{"formula": "α-cristobalite SiO2(101) surface with 4.9 single silanol groups per nm²", "case": "band of the O-H stretch of weakly hydrogen-bonded OH bonded to Hf and Si (one mode per cell) at the reacting site after the step Al-O-H* + HfCl4 → Al-O-HfCl3* + HCl (earlier: AlMe3 monomer binds at O-H and loses Me as CH4, then H2O replaces the grafted group's Me with OH, releasing CH4 (twice)), lateral cell size 1.6 nm²", "xc": "r2SCAN+rVV10", "remark": "such values missed their lab check in r2SCAN+rVV10; the product may have lower forms; rough for a hydrogen-bonded group", "anharmonic wavenumber (Morse estimate) [cm-1]": 3282}